Calculated properties

formula; symmetry; functional; result; expt.
cubic Tl₃TaS₄; No. 217; r2SCAN meta-GGA; ion-clamped dielectric constant (r²SCAN) 6.11; -
B4 magnesium selenide; -; G0W0 with spin-orbit coupling; calculated E_g 4.47 eV; MgSe (zinc blende, F-43m): band gap 4.05 eV (300 K)
monoclinic PbSe₃; No. 11; r2SCAN+rVV10; V/N 30.3 Å^3/atom; -
tetragonal CaGaN; No. 129; r2SCAN meta-GGA; heat of formation -0.86 eV/atom; -